Simulation summary

Task: estimate the DFT (PBEsol) result for MgPd2Zn3 (space group P6/mmm).
Answer: mean density of states in a window of roughly ±0.2 eV centred on E<sub>F</sub> 0.320 states/eV per atom

Q: What does DFT (PBEsol) give for PdGaAl (space group F-43m)?
A: The mean density of states in a window of roughly ±0.2 eV centred on E<sub>F</sub> is 0.373 states/eV per atom, the average Fermi velocity is 10.94 10⁵ m/s, the G<sub>VRH</sub> is 26.62 GPa, the E<sub>VRH</sub> is 74.29 GPa, the C<sub>11</sub> is 144.7 GPa and the C<sub>12</sub> is 104.8 GPa.